Simulation summary

crystal	system	theory	remark	CTL (+2/+1) relative to the o-HfO₂ VBM [eV]	(+2/+1) transition level below the conduction band minimum of orthorhombic HfO₂ [eV]	thermodynamic charge-state transition energy (+2/+1) measured from the valence band top of amorphous Al₂O₃ [eV]	thermodynamic transition level (+2/+1), energy below the conduction band minimum of amorphous Al₂O₃ [eV]	CTL (+1/0) relative to the o-HfO₂ VBM [eV]	(+1/0) transition level below the conduction band minimum of orthorhombic HfO₂ [eV]
an O vacancy near the interface of orthorhombic HfO2(100) on amorphous Al2O3	4.6 Å into the orthorhombic HfO2 from interface 2, at a site bonded to 3 Hf	HSE	one site in one model; this method missed its lab check	3.62	2.41	3.07	2.37	4.11	1.92